Task: estimate the r²SCAN result for a normal C–C bond plus 2 extra H atoms near the interface of SiO2 with the polar faces of 4H-SiC (model 4) (1.1 Å inside 4H-SiC from interface 1, SiO2/4H-SiC on the (0001) Si face) (remark: one site in one model; a metastable level in HSE06; the passivant doesn't stay bonded at the defect; its depth differs with its charge; the same calculation in HSE06 missed its lab check).
Answer: +2/+1 trap level above the valence band edge of 4H-SiC 0.52 eV